Calculated properties

Compound  Symmetry  System  Method  Ionization energy [eV]
KNaTeO₃·3H₂O(101̄0)  P31c  terminated by 2 O over H, from the bulk band edges  HSE06  5.85